Simulation summary

| crystal | symmetry | case | theory | remark | result | experiment |
|---|---|---|---|---|---|---|
| monoclinic ZrO₂(100) | - | 5.1 Å thick layer | PBEsol | - | γ_surf 1.48 J/m^2 | ZrO2 (monoclinic, P21/c): mean surface energy 3.4 J/m² (surface enthalpy, anhydrous surface, averaged over facets, calorimetry on nanoparticles) |
| ordered Hf₀.₅Zr₀.₅Sn₂S₄Se₂ | Cm | - | rev-vdW-DF2 | - | mh* (harmonic average over directions) 0.327 m_0 | - |
| ordered BiSb₃Se₀.₅S₅.₅ | Pm | - | PBEsol0 | - | computed bandgap 1.28 eV | - |
| CoNiCu₂Al₆(112̄0) | P3m1 | 4.0 Å thick layer | r2SCAN | - | DOS within ~0.2 eV of EF 0.637 states/eV per atom | - |
| ordered ZnSn₀.₅Si₀.₂₅Ge₀.₂₅O₃ | R3 | - | PBE | doubtful: the cell and its end members may not have kept one structure | mixing energy relative to Zn₂SnGeO₆ and Zn₂SnSiO₆ in the R3 structure 3.034 meV/atom | - |
| RhO₂(110) | P4₂/mnm | 6.3 Å thick layer | r2SCAN+rVV10 | - | computed bandgap 0.00 eV | - |
| HfSTe | P3m1 | - | LDA | doubtful: it includes the strain energy of another functional's geometry | formation energy from the elements -1.29 eV atom⁻¹ | - |
| NaNCO(112̄0) | R3m | 8.6 Å thick layer | PBEsol | - | valence band maximum below the vacuum level 6.13 eV | - |
| TaNiSi | F4̄3m | neutral V(Ta) center, 24 atoms per supercell, pure elements as reference | revPBE | doubtful: it includes the strain energy of another functional's geometry | ΔEf -0.98 eV | - |
| PbSnSe₂(112̄0) | R3̄m | 6.4 Å thick layer | PET-OMAD-S (machine-learned potential) | - | γ_surf 0.58 J/m^2 | - |
| wurtzite InN | P63mc | (11-20) surface, 7.1 Å film | PET-MAD-S 1.6+D3(BJ) (machine-learned potential) | - | γ_surf 1.65 J/m^2 | - |
| Pd₅Ni | P3̄m1 | - | PBE | - | a-axis lattice constant 2.765 Å; lattice parameter c 13.35 Å; theoretical density 11.11 g/cm³; mean nearest-neighbour distance 2.681 Å; shortest interatomic distance d_min 2.597 Å | - |